DFT results

amorphous SiO2 surface with OH at an areal density of 4.1 nm⁻², C atom (in a molecule with no bond to the surface; bonded to 2 H, C and P) of intact adsorbed BuPO3H2, 0.69 nm⁻² coverage | r2SCAN ΔSCF on r2SCAN+rVV10 geometries (remark: not checked against measurements; one small patch, and a learned potential made the glass; the surface is metastable, as it has a lower form) | core-level C 1s binding-energy shift (relative to C bonded to 2 H, C and P in gaseous BuPO3H2) -0.41 eV | initial-state part of the C 1s shift (relative to C bonded to 2 H, C and P in gaseous BuPO3H2) 0.33 eV | final-state (screening) part of the C 1s shift (relative to C bonded to 2 H, C and P in gaseous BuPO3H2) -0.74 eV
(001) facet of monoclinic-phase HfO2, fluorinated to 7.6 bridging F per nm², C atom (in C3H9Si; bonded to 3 H and Si; C-Si 1.86 Å; one of 2 alike) of reacted SiMe3Cl (split into C3H9Si (on O) and Cl (on Hf)), 0.95 nm⁻² coverage | PBEsol ΔSCF on r2SCAN+rVV10 geometries (remark: not checked against measurements; one of several forms of this termination; the surface is metastable, as it has a lower form; other products may be lower) | ΔE_B(C 1s) relative to C bound to one Si and 3 H in gaseous (CH3)3SiCl -0.86 eV
clean (0001)-oriented α-Al2O3 surface, C atom (bonded to 2 F and 2 C; one of 4 alike) of intact adsorbed octafluorocyclobutane, 0.73 nm⁻² coverage | PBEsol ΔSCF on r2SCAN+rVV10 geometries (remark: not checked against measurements; less sure, as electrons probably drifted into a level that the hole pulls down) | core-level C 1s binding-energy shift (relative to C bonded to 2 F and 2 C in gaseous C4F8) -0.15 eV